DFT results

| Crystal | Symmetry | System | Theory | V/N [Å^3/atom] |
|---|---|---|---|---|
| GaB3As3P | P3m1 | - | MS1 | 15.2 |
| MgSnTe<sub>2</sub> | R-3m, rhombohedral | at a pressure of 2 GPa | SOGGA | 27.1 |
| CuIn<sub>4</sub> | Pm-3m, cubic | - | r2SCAN-L | 26.8 |
| AlVO<sub>4</sub> | P2/c, monoclinic | - | HSE06 hybrid DFT | 9.0 |
| Lu<sub>3</sub>NbN<sub>4</sub> | Cmmm, orthorhombic | - | r2SCAN meta-GGA | 12.4 |
| W<sub>8</sub>AlGa<sub>3</sub> | Immm, orthorhombic | - | PET-MAD-S 1.6 (machine-learned potential) | 15.4 |
| InGa<sub>2</sub>NAs<sub>2</sub> | Imm2, orthorhombic | - | PET-MAD-S 1.6 (machine-learned potential) | 20.1 |
| In<sub>2</sub>TeSeH<sub>2</sub> | P-6m2, hexagonal | - | DFT (PBEsol) | 17.5 |